Task: estimate the HSE06+SOC result for free carriers (electrons) in vacancy-ordered double perovskite cesium tellurium bromide in Fm-3m, cubic.
Answer: thermoelectric power at 600 K and a carrier density of 1e+18 cm⁻³ -600 μV/K, thermoelectric power at 600 K and a carrier density of 1e+19 cm⁻³ -402 μV/K, thermoelectric power at 600 K and a carrier density of 1e+20 cm⁻³ -212 μV/K and thermoelectric power at 600 K and a carrier density of 1e+21 cm⁻³ -61 μV/K

Q: What does r2SCAN give for HfZn2O4 in C2/m, monoclinic?
A: The average self-force constant of Zn is 184 N/m, the average self-force constant of Hf is 342 N/m and the average self-force constant of O is 211 N/m.

Task: estimate the r2SCAN result for Ag2Ga2Se3S in C2.
Answer: calculated band-gap energy 1.1 eV

Q: What does r2SCAN give for tantalum borate in I41/amd, tetragonal (at 300 kelvin)?
A: The lattice thermal conductivity is 46 W m⁻¹ K⁻¹, the isotopically pure lattice thermal conductivity is 46 W m⁻¹ K⁻¹, the κ_L at 100 nm grain size is 18 W m⁻¹ K⁻¹, the lattice thermal diffusivity is 16 mm²/s, the constant-volume heat capacity is 2.79 MJ/(m³ K) and the heat-capacity-weighted phonon–phonon linewidth in per cent of frequency is 0.65.

Q: What does r2SCAN+rVV10 give for β-technetium trichloride (at 300 kelvin)?
A: The phonon frequency at which cumulative κ_lat reaches 50% of the total is 52 cm-1 and the phonon frequency at which cumulative κ_lat reaches 90% of the total is 115 cm-1.

Task: estimate the r2SCAN result for WYN3 in P21/m, monoclinic (at 600 kelvin).
Answer: κ_L ∥ a (within one 100 nm grain) 2.4 W m⁻¹ K⁻¹, κ_L ∥ b (within one 100 nm grain) 5.3 W m⁻¹ K⁻¹ and intragranular κ_lat along the c axis (grain size 100 nm) 2.7 W m⁻¹ K⁻¹

Task: estimate the r2SCAN result for ordered Ba0.5Sr1.5Sn in Pmc21, orthorhombic (at 600 kelvin).
Answer: cubic force at classical thermal amplitudes (% of harmonic) 26, percentage of the inverse lifetime of heat-carrying phonons due to four-phonon collisions 17 and Wigner coherence term as a percentage of total κ_L 33

Task: estimate the r2SCAN result for Lu3NiGa5 in P-62m.
Answer: temperature coefficient of resistivity at 300 K 0.36 % per K, ρ(77 K) 4.5 μΩ-cm, 8 nm wire resistivity at 300 K along the best of three axes 42 μΩ-cm, current-weighted average electron MFP ⟨ℓ⟩ at 300 K 11 nm, Drude lifetime τ_D at T = 300 K 19 fs and electronic contribution to the thermal conductivity at 300 K (Wiedemann–Franz law) 26 W m⁻¹ K⁻¹

Task: estimate the r2SCAN result for hexagonal elpasolite GaNaCs2F6.
Answer: total (electronic + ionic) dielectric constant 6

Task: estimate the r2SCAN+rVV10 result for BaGeSe3 in Cmce, orthorhombic (at 300 kelvin).
Answer: cubic force at classical thermal amplitudes (% of harmonic) 19, percentage of the inverse lifetime of heat-carrying phonons due to four-phonon collisions 17 and Wigner coherence term as a percentage of total κ_L 26

Q: What does r2SCAN give for BaGa2SiS6 in P1 (at 600 K)?
A: The cubic force at classical thermal amplitudes (% of harmonic) is 24, the percentage of the inverse lifetime of heat-carrying phonons due to four-phonon collisions is 22 and the Wigner coherence term as a percentage of total κ_L is 29.

Q: What does r2SCAN give for KSr4(BO3)3 in Ama2 (remark: signs depend on the cell's orientation)?
A: The piezo coefficient d15 is 0.7 pC/N, the piezo coefficient d24 is -3.3 pC/N, the piezo coefficient d31 is -0.9 pC/N, the piezo coefficient d32 is 0.1 pC/N and the piezo coefficient d33 is 1.2 pC/N.

Task: estimate the r2SCAN+U result for CoBi3O7 in Ama2, orthorhombic.
Answer: frequency of the strongest IR mode 427 cm-1, integrated IR intensity (strongest peak) 651 km/mol, combined IR intensity of all vibrational modes 8921 km/mol and largest ω_LO among the polar modes 590 cm-1

Task: estimate the r2SCAN+rVV10 result for InSbTe2 in R3m.
Answer: root-mean-square displacement of In along one axis at 0 K 0.054 angstrom, root-mean-square displacement of Sb along one axis at 0 K 0.045 angstrom and root-mean-square displacement of Te along one axis at 0 K 0.044 angstrom

Q: What does r2SCAN+rVV10 give for ordered CdTe0.5Se0.5 in R3m, rhombohedral?
A: The average self-force constant of Cd is 82 N/m, the average self-force constant of Te is 114 N/m and the average self-force constant of Se is 103 N/m.

Q: What does r2SCAN give for yttrium oxytelluride in Fddd, orthorhombic?
A: The root-mean-square displacement of Y along one axis at 298 K is 0.079 angstrom, the root-mean-square displacement of O along one axis at 298 K is 0.082 angstrom and the root-mean-square displacement of Te along one axis at 298 K is 0.089 angstrom.